DFT results

When the gas-phase reaction InH2(OSiMe3) → InH + SiMe3(OH) is calculated with transition-state theory on ωB97M-V//PBE0-D3(BJ) (remark: not checked against measurements), the log10 k_uni (s⁻¹) in the high-pressure limit at 200 °C is -7.8, the log10 k_uni (s⁻¹) in the high-pressure limit at 300 °C is -4.0 and the log10 k_uni (s⁻¹) in the high-pressure limit at 400 °C is -1.4.

We ran RPBE on Co_Al in Mo3Al (#223) (remark: not checked against measurements) and found that its defect formation energy relative to the lowest-energy Co site at the Mo-rich limit where a native defect becomes spontaneous is 0.00 eV, its defect formation energy relative to the lowest-energy Co site at the Al-rich limit where a native defect becomes spontaneous is 1.22 eV and its relative formation energy of Co (most stable site = 0) at chemical potentials midway between the two limits is 0.00 eV.